Calculations on the Cl interstitial in ZnHg<sub>2</sub>Se<sub>3</sub> [Cc] with r²SCAN+rVV10 yield a volume that one added Cl atom takes up of 30.0 Å³ and a change of the cell's net moment with one Cl atom added of 0.00 μB.
Calculations on interstitial Cl in orthorhombic LaInO3 [Pnma] with r²SCAN yield a volume that one added Cl atom takes up of 24.0 Å³ and a change of the cell's net moment with one Cl atom added of 1 μB.
With r²SCAN, we obtain for the Cl interstitial in TaHfN<sub>2</sub> [Pbcm] a volume that one added Cl atom takes up of 24.1 Å³ and a change of the cell's net moment with one Cl atom added of 0.00 μB.
With r²SCAN+rVV10, we obtain for the Cl interstitial in In<sub>4</sub>As<sub>3</sub>P [Pmm2] a volume that one added Cl atom takes up of 34.5 Å³ and a change of the cell's net moment with one Cl atom added of 0.00 μB.
With r²SCAN, we obtain for the Cl interstitial in Ga<sub>3</sub>Zn<sub>3</sub>Sc<sub>2</sub> [Pmmm] (remark: with one Zn atom pushed out of its site) a volume that one added Cl atom takes up of 20.8 Å³.
Calculations on the Cl interstitial in GdBaO<sub>2</sub> [R-3m] with r²SCAN (remark: with one O atom pushed out of its site) yield a volume that one added Cl atom takes up of 32.7 Å³.
With r²SCAN+rVV10, we obtain for the Cl interstitial in Cd<sub>4</sub>SeS<sub>3</sub> [Pmn2<sub>1</sub>] a volume that one added Cl atom takes up of 20.2 Å³ and a change of the cell's net moment with one Cl atom added of 1 μB.
Calculations on interstitial Cl in GaSi3C3N [Pm] with r²SCAN yield a volume that one added Cl atom takes up of 19.9 Å³ and a change of the cell's net moment with one Cl atom added of 0.00 μB.
With r²SCAN, we obtain for the Cl interstitial in Ga<sub>2</sub>V<sub>3</sub>C [P4<sub>1</sub>32] (remark: with one C atom pushed out of its site) a volume that one added Cl atom takes up of 23.0 Å³.
Calculations on interstitial Cl in NiGe2 [Cmce] with r²SCAN yield a volume that one added Cl atom takes up of 31.8 Å³ and a change of the cell's net moment with one Cl atom added of 0.00 μB.
With r²SCAN, we obtain for interstitial Cl in Ni8GeSi7 [P-1] a volume that one added Cl atom takes up of 25.6 Å³ and a change of the cell's net moment with one Cl atom added of 0.00 μB.
With r²SCAN+U, we obtain for the Cl interstitial in Ni<sub>5</sub>La<sub>9</sub>O<sub>19</sub> [Fmm2] a volume that one added Cl atom takes up of 4.9 Å³ and a change of the cell's net moment with one Cl atom added of 0.76 μB.
Calculations on interstitial Cl in MnP-type IrSi [Pnma] with r²SCAN yield a volume that one added Cl atom takes up of 30.1 Å³ and a change of the cell's net moment with one Cl atom added of 0.00 μB.
Calculations on the Cl interstitial in AuHf<sub>2</sub>N [P6<sub>3</sub>/mmc] with r²SCAN yield a volume that one added Cl atom takes up of 19.6 Å³ and a change of the cell's net moment with one Cl atom added of 0.00 μB.